Q: What does rev-vdW-DF2 give for Rh(CH2CHCH2)(CO)2 adsorbed on Rh(211) precovered with 7.5 O per nm² (1.07 nm² cell) (remark: the layer rearranges into a higher form than its reference, and a lower one may exist)?
A: The shortest bond between an Rh atom of the adsorbate and an Rh atom of the surface is 2.66 Å, the d(C_ads–Rh_surf), shortest is 2.03 Å, the longest rhodium-carbon bond length in the adsorbate is 2.26 Å, the longest C–C bond in the adsorbed species is 1.46 Å and the intramolecular C–O bond length of the adsorbed species is 1.18 Å.

Task: estimate the r2SCAN result for an In atom (neighbours O at 2.18, 2.21, 2.23, 2.29 and 2.43 Å; H at 1.72 Å; nearest metal Ga at 3.04 Å; 1.72 Å from the defect) at interstitial H (charge -1; as H on metal; nearest metals In at 1.7 Å, In at 3.0 Å, Ga at 3.1 Å, Ga at 3.3 Å and Ga at 3.6 Å) in a-In–Ga–Zn–O with cation ratio In:Ga:Zn = 2:3:1 (remark: such values missed their lab check, which had only other elements; a learned potential made the glass; usually not the lowest form at this charge).
Answer: C_Q(¹¹⁵In) -409 MHz and quadrupole asymmetry parameter η 0.18

Q: What does ωB97X-D3(BJ) give for the complex of W(C2H5)Br4 with Al(C2H5)2Br formed when WBr5 and Al(C2H5)3 exchange ligands in the gas phase (spin doublet)?
A: The excess of spin-up over spin-down electrons on the first reactant's atoms is 1.01.

Task: estimate the optB88-vdW//rev-vdW-DF2 result for AlI3* → AlI2* + I* on Al/Co-terminated CoAl(110) with 3.3 I/nm² preadsorbed (0.91 nm² surface supercell) (remark: the same calculation in rev-vdW-DF2 missed its lab check on clean surfaces' barriers).
Answer: activation energy from the adsorbed reactant 0.23 eV, E_a,app (from the gas-phase reactant) -2.46 eV and E_TS(covered) − E_TS(clean), both relative to the gas phase 0.82 eV